{"formula": "NiCo8MoTa2", "sg": "#156", "xc": "EAM (force field)", "Hill-averaged shear modulus GH [GPa]": 55.53, "aggregate Young's modulus Y (VRH) [GPa]": 151.0, "second-order elastic constant C11 [GPa]": 272.3, "second-order elastic constant C12 [GPa]": 135.9, "second-order elastic constant C13 [GPa]": 129.0, "second-order elastic constant C33 [GPa]": 279.2}